DFT results

Task: estimate the DFT (r2SCAN) result for the O_N defect in CNZr₃ (R3c) (1 in 6).
Answer: substitution energy -2.10 eV

Task: estimate the MACE-MPA-0 (machine-learned potential) result for the Ag_Sr defect in CdF₄Sr (R-3m) (1 in 4).
Answer: substitution energy 8.62 eV

Task: estimate the PET-OMat-S (machine-learned potential) result for the In_Ge defect in GeSi₄ (Imma) (1 in 6).
Answer: substitution energy 1.17 eV

Q: What does DFT (PBE) give for Ge substituting for Si in beta-Si3N4 (P63/m) (1 in 12) (remark: doubtful: it includes the strain energy of another functional's geometry)?
A: The substitution energy is 2.60 eV.